Q: What does r²SCAN+rVV10 give for a Ta atom (bonded to 5 Cl, and to O of the surface) of intact adsorbed TaCl5 on Si(100)-(2×1), with one OH and one H on each dimer, and every OH on the same side of the row (coverage 0.85 per nm²)?
A: The d_min(Ta–Cl) is 2.27 Å, the longest Ta-Cl bond distance is 2.38 Å, the adsorbate–surface Ta–O bond length is 2.16 Å and the height above the topmost non-hydrogen atom of the adsorbate-free surface is 1.8 Å.

Task: estimate the r²SCAN+rVV10 result for a Ta atom (bonded to 5 Cl, and to O of the surface) of intact adsorbed TaCl5 on Mo(110), with half a layer of O in threefold hollows (2×1) (coverage 0.89 per nm²) (remark: at best metastable, as a reacted form is lower).
Answer: d_min(Ta–Cl) 2.25 Å, longest Ta-Cl bond distance 2.67 Å, adsorbate–surface Ta–O bond length 1.96 Å and height above the topmost non-hydrogen atom of the adsorbate-free surface 2.2 Å

Task: estimate the r²SCAN+rVV10 result for a Ta atom (bonded to 5 Cl, and to O of the surface) of intact adsorbed TaCl5 on (0001)-oriented α-Al2O3 with its surface hydroxylated to 15.3 bridging OH per nm² (areal coverage of 0.73 per square nanometer) (remark: a bond of the surface opens).
Answer: d_min(Ta–Cl) 2.32 Å, longest Ta-Cl bond distance 2.39 Å, adsorbate–surface Ta–O bond length 2.03 Å and height above the topmost non-hydrogen atom of the adsorbate-free surface 2.8 Å

Task: estimate the r²SCAN+rVV10 result for a Ta atom (bonded to 5 Cl, and to N of the surface) of intact adsorbed TaCl5 on β-Si3N4(0001) (6.0 NH2/nm², 6.0 NH/nm²) (areal coverage of 0.67 per square nanometer) (remark: a bond of the surface opens).
Answer: d_min(Ta–Cl) 2.35 Å, longest Ta-Cl bond distance 2.45 Å, adsorbate–surface Ta–N bond length 2.01 Å and height above the topmost non-hydrogen atom of the adsorbate-free surface 2.1 Å

Q: What does r²SCAN+rVV10 give for a Ta atom (bonded to 5 Cl, and to 2 Cu of the surface) of intact adsorbed TaCl5 on bare Cu(111) (coverage 1.14 per nm²)?
A: The d_min(Ta–Cl) is 2.33 Å, the longest Ta-Cl bond distance is 2.45 Å, the shortest Ta–Cu bond length to the surface is 2.55 Å, the maximum Ta–Cu bond distance to the substrate is 2.97 Å and the height above the topmost non-hydrogen atom of the adsorbate-free surface is 2.3 Å.